Computed values

Sc2Cu2GeSiSb2 (P-4m2)
functional: WC
volume: 18 A^3/atom

Au3Mg4 (I4/mmm, #139), +2.4% isotropic strain within the (110) plane
functional: DFT-HSE06
volume: 19 A^3/atom

CsSnI2Br perovskite (P4/mmm, #123)
functional: DFT-PBEsol
volume: 44 A^3/atom

Cd3STe2 (Imm2)
functional: PET-OMAD-S (machine-learned potential)
volume: 31 A^3/atom

PbZrN2 (I-42d, #122)
functional: DFT-HSE06
volume: 18 A^3/atom

MnIrCoAl (P4/nmm, #129)
functional: PET-OMat-S (machine-learned potential)
volume: 13 A^3/atom

Nb3Mo3SiGe (R3)
functional: PET-OMAD-S (machine-learned potential)
volume: 15 A^3/atom

Sr2CdGeN (P21/m)
functional: vdW-DF2
volume: 27 A^3/atom

RuFe3Ga4 (P4/mmm)
functional: DFT-PBEsol
volume: 12 A^3/atom

Pb4Zn2N2AsP (Pm, #6)
functional: MACE-MPA-0+D3(BJ) (machine-learned potential)
remark: doubtful: it relaxed to a cell whose proportions differ from the given one's by over 8%
volume: 22 A^3/atom

SrCu2Se4 (I4_1/a, #88)
functional: DFT-r2SCAN
volume: 25 A^3/atom

SrRhIrGe2 (I-4m2, #119), +1.5% isotropic strain within the (110) plane
functional: DFT-r2SCAN
volume: 20 A^3/atom